Crystal & Space group & System & Method & Remark & Result \\
\hline
wurtzite GaN & P63mc & S on N's site next to a vacancy of N, net spin 0 μB at charge +2 and 1 μB at charge +1 & HISS & the pair isn't bound at some charges; from an extrapolated curve; such barriers missed their lab check, and real ones can be far lower & classical thermal barrier for electron capture from the 1D configuration-coordinate model, starting charge state +2 0.05 eV \\
gaseous AlCl(NMe3) & - & name: chloro(trimethylamine)aluminium & binary-encounter-Bethe (BEB) theory on G0W0 levels//ωB97X-D3(BJ) & not checked against measurements & electron-impact ionization rate constant (Maxwellian EEDF, T$_{e}$ = 2 eV) 1.3e-15 m³/s; electron-impact ionization rate constant (Maxwellian EEDF, T$_{e}$ = 3 eV) 7e-15 m³/s; electron-impact ionization rate constant (Maxwellian EEDF, T$_{e}$ = 5 eV) 3.5e-14 m³/s; electron-impact ionization rate constant (Maxwellian EEDF, T$_{e}$ = 10 eV) 1.5e-13 m³/s \\
α-cristobalite SiO$_{2}$(101) with a single-silanol surface concentration of 4.9 × 10¹⁴ cm⁻² & - & reaction O-H* + AlBr3 → O-AlBr2* + HBr (first ligand exchange), 1.63 nm² cell & rev-vdW-DF2//r²SCAN+rVV10 & not checked against measurements & reactant E$_{ad}$ (negative for exothermic adsorption) -1.52 eV; overall reaction energy ΔE (isolated reactants → isolated products) -1.16 eV; energy of the adsorbed products relative to the separated reactants, prior to desorption -1.49 eV; ΔE for desorption of the volatile product 0.32 eV \\
amorphous In-Ga-Zn-O (In:Ga:Zn = 2:1:3) & - & O atom (neighbours Zn at 1.97 Å (which has 4 O), In at 2.03 Å (5 O), In at 2.13 Å (6 O)), defect-free, quenched sample 6, 1 eV broadening, energy scale calibrated to ZnO's measured peak & r²SCAN with a full core hole & such values missed their lab check; a learned potential made the glass & E$_{onset}$ (O K-edge, σ = 0.25 Mb) 531.23 eV; O K-edge XAS centroid (528–548 eV) 538.41 eV; E$_{peak}$ (O K-edge XAS, peak 1 of 2) 533.9 eV; O K-edge absorption peak energy (2nd of 2 peaks) 539.3 eV \\
amorphous In-Ga-Zn-O (In:Ga:Zn = 2:1:2) & - & O atom (bonded to 3 In and 1 Ga; 3.93 Å from the defect) at interstitial H (charge -1; as a hydroxyl; nearest metals Zn at 2.6 Å, Zn at 2.7 Å, In at 2.7 Å, Ga at 3.0 Å and Zn at 3.2 Å) & HSE06 on r²SCAN geometries & such values missed their lab check; a learned potential made the glass; it may ionize in a larger cell; metals trap two of the electrons, and in HSE06 such forms are almost never as stable as charge +1; includes a lasting rearrangement of the glass & ¹⁷O C_Q 3.48 MHz \\
h-BN & P63/mmc & C on B's site next to Mg on B's site, at the measured lattice, charge +1, spin 1/2, about C1 symmetry, nucleus: N with 2 B at 1.42 to 1.43 Å and 1 Mg at 1.97 Å, with the most spin & DD-PBE0 on HSE06 geometries & - & ¹⁴N isotropic hyperfine coupling constant 45.8 MHz; nitrogen-14 anisotropic hyperfine parameter (A∥ − a)/2 29.7 MHz; e²Qq/h (¹⁴N) 3.28 MHz; Voronoi spin population of the atom 0.574 electrons \\
the reaction SiFN(CH3)2* → N(CH3)2* + SiF* on Si/Ti-terminated C54-TiSi2(131) (axes a < b < c) & - & - & RPBE//rev-vdW-DF2 & not checked against measurements & reaction energy E$_{rxn}$, non-interacting separate adsorbates 0.16 eV \\
β-Si$_{3}$N$_{4}$ (0001) with surface densities of 6.0 nm⁻² for NH$_{2}$ and 6.0 nm⁻² for NH & - & N atom (in Cl3H3N2W; bonded to H, N and W) of the adsorbed product of the step N-WCl4* + N2H4 → N-WCl3(NHNH2)* + HCl (earlier: WCl5 binds at N-H and loses Cl as HCl), coverage 0.67 per nm² & HSE06 ΔSCF on r²SCAN+rVV10 geometries & not checked against measurements; the product may have lower forms & ΔE$_{B}$(N 1s) relative to N coordinated by 2 H and one N in N$_{2}$H$_{4}$ gas -3.66 eV \\
orthorhombic PbZrO$_{3}$ & - & Gd-on-Pb substitution, on the 4h site with 8 O neighbours at a mean 2.73 Å & r2SCAN & - & net atomic charge of Gd from Bader analysis, defect charge state +1 2.23 e; net atomic charge of Gd from Bader analysis, defect charge state -1 2.20 e \\
aqueous cleavage of the Ti-O bond of TiF$_{3}$-OSi(OH)$_{3}$ (a cluster model of a silicate of Ti) by acid hydrolysis with H$_{3}$O⁺ & - & 3 further explicit waters, etchant at 1 mol/L, hydrolysis & ωB97M-V/C-PCM//B3LYP-D4 & this method missed its lab check; includes the metal's uptake of water; the metal may hold too few waters; forms with a further bridge, which can be much lower, were left out & free energy of the pre-reaction complex with respect to the isolated reactants at 25 °C -15.7 kJ/mol; Gibbs energy of activation Δ‡G from separated reactants (titanium–oxygen bond cleavage, T = 25 °C) 37.2 kJ/mol; ΔG of the product complex vs. separated reactants (25 °C) -15.6 kJ/mol \\
Ba/W-codoped ZrO$_{2}$ in the antipolar Pbca phase, 6.25 cation% Ba and 6.25 cation% W & - & stress-free, one quasi-random Zr28Ba2W2O64 cell & r²SCAN+rVV10 & not checked against measurements & computed band gap (counting any defect levels) 2.5 eV \\
bare Si(100), with buckled dimers (p(2×2)) & - & one impact of a neutral 25 eV Kr atom, incident along the normal, aimed at a point 0.1 Å from the highest Si atom, on a line that passes 0.10 Å from Si at the top and 1.82 Å from Si 1.4 Å below the top, slab at 0 K, depths below the host's highest atom, negative above it & r²SCAN molecular dynamics & one trajectory, not a mean & instantaneous separation r between the projectile and its nearest neighbour at 69.8 fs 2.92 Å; instantaneous separation r between the projectile and its nearest neighbour at 121.3 fs 2.50 Å; instantaneous separation r between the projectile and its nearest neighbour at 205.3 fs 2.86 Å; instantaneous separation r between the projectile and its nearest neighbour at 304.3 fs 3.66 Å; instantaneous separation r between the projectile and its nearest neighbour at 358.3 fs 4.29 Å \\
V$_{2}$N & #162 & Mn-on-vanadium substitution & r2SCAN & not checked against measurements & solution energy of Mn relative to bulk Mn and bulk V 1.22 eV \\
the gas-phase dissociation Cu(MeCp)2 → Cu(MeCp) + MeCp & - & - & B2GP-PLYP-D3(BJ)//ωB97X-D3(BJ) & not checked against measurements & bond strength (BDE, 0 K) 1.70 eV \\
the gas-phase protolysis Hf(CH3O)4 + HI → Hf(CH3O)3I + CH3OH & - & - & PW6B95-D3(BJ)//ωB97X-D3(BJ) & the same calculation in ωB97M-V missed its lab check on transition metals' reaction enthalpies & reaction enthalpy ΔH$_{r}$ (298 K) -27.5 kJ/mol \\
cubic diamond (C) & - & Be-Al pair (Be$_{C}$–Al$_{C}$), charge 0, spin 1/2, about Cs symmetry, nucleus: C with 3 C at 1.50 to 1.51 Å and 1 Al at 1.97 Å, with the most spin & HSE06 & - & isotropic HFCC for ¹³C 81.6 MHz; ¹³C anisotropic hyperfine parameter b (A∥ = a + 2b) 43.1 MHz; Voronoi spin population of the atom 0.366 electrons; s-orbital spin population in the atom's PAW sphere 0.019 electrons; PAW-sphere p spin population of the atom 0.234 electrons \\
ordered AlSb$_{0.125}$As$_{0.875}$ & #216 & K-on-Al substitution, an ordered alloy, on the 16e site with 4 As neighbours at a mean 2.48 Å & r²SCAN with HSE06 band edges + a polaron self-interaction correction & - & (2-/-) double acceptor level above the valence band 1.32 eV; (2-/-) double acceptor level below the conduction band 0.33 eV \\
Pd$_{2}$Al$_{3}$ & #164 & freestanding 3.1 nm (0001) film, 30 atomic layers, both faces Al-terminated and cut 1.02 Å above the next Pd layer, 300 K, current along [11-20], by projection on atomic spheres & r2SCAN & - & G$_{layer}$/G$_{total}$ (ballistic, layer 13 from the top, Al) 1.2 %; G$_{layer}$/G$_{total}$ (ballistic, layer 14 from the top, Pd) 6.9 %; G$_{layer}$/G$_{total}$ (ballistic, layer 15 from the top, Al) 1.3 % \\
amorphous In-Ga-Zn-O (In:Ga:Zn = 1:1:4) & - & Zn atom (neighbours O at 1.87, 1.92 and 2.00 Å; nearest metal Ga at 2.64 Å; 4.89 Å from the defect) at an O vacancy holding one H (charge 0; as H on metal; the missing O was bonded to 2 Ga and 2 Zn; nearest metals Ga at 1.8 Å, Zn at 1.8 Å, Zn at 2.5 Å, Ga at 2.6 Å and Zn at 3.3 Å) & LAK on r²SCAN geometries & not checked against measurements; a learned potential made the glass; it may ionize in a larger cell; the isotropic part lacks core polarization; this form is never the stable one in HSE06 & isotropic part of the ⁶⁷Zn hyperfine interaction 96.0 MHz; ⁶⁷Zn hyperfine tensor eigenvalue closest to zero 85.0 MHz; zinc-67 principal hyperfine parameter A of intermediate magnitude 86.0 MHz; largest-magnitude principal component of the zinc-67 hyperfine interaction 116 MHz \\
monoclinic ZrO2 & P21/c & interstitial O, net spin 0 μB at charge 0 and 1 μB at charge -1 & DD-r²SCAN & a lower electronic state was found; one charge is never the lowest (negative U); one vibration describes it poorly; the host also self-traps holes; such barriers missed their lab check, and real ones can be far lower & hole capture barrier E$_{b}$ (classical, CCD, initial charge state q = -1) 0.01 eV \\
bare AlN(10-10) & - & band of the symmetric C-H stretch of CH3 bonded to N (6 modes per cell) at the reacting site after the step Hf(NMe2)4 → Hf(NMe2)3* + NMe2*, 0.9 nm² cell & rev-vdW-DF2 & the product may have lower forms & bond length averaged over the stretching bonds 1.110 Å \\
non-crystalline In$_{2}$O$_{3}$ & - & In atom (bonded to 5 O; to 6 O without the defect; 3.97 Å from the defect) at interstitial H (charge -1; as a hydroxyl; nearest metals In at 2.3 Å, In at 2.7 Å, In at 2.7 Å, In at 2.8 Å and In at 3.1 Å) & r2SCAN & not checked against measurements; a learned potential made the glass; it may ionize in a larger cell; metals trap two of the electrons, and in HSE06 such forms are almost never as stable as charge +1; includes a lasting rearrangement of the glass; without the cell's charged background, about 0.2 eV higher per unit of positive charge; with the core hole its sign may differ & initial-state In 1s core-level binding energy shift relative to the In average in the defect-free film 0.12 eV; change in the atom's initial-state In 1s binding energy on introducing the defect -0.12 eV \\
NiAl$_{3}$ & #62 & cementite-type structure, axes c < a < b, in shear on (110) along [001], other stresses relaxed & r2SCAN & past the peak, where the crystal may have given way & energy increase ΔE relative to the unsheared crystal at 13.6% shear strain 56.0 meV atom⁻¹ \\
amorphous In-Ga oxide (In:Ga = 1:2) & - & Ga atom (bonded to 5 O; 3.42 Å from the defect) at an O vacancy holding two H (charge 0; as two H on metals; the missing O was bonded to 3 Ga; nearest metals Ga at 1.9 Å, Ga at 2.3 Å, Ga at 2.7 Å, Ga at 3.0 Å and Ga at 3.3 Å) & r2SCAN & such values missed their lab check; a learned potential made the glass; includes a lasting rearrangement of the glass & nuclear quadrupole coupling constant C_Q of ⁷¹Ga 9.3 MHz; quadrupole asymmetry parameter η 0.17 \\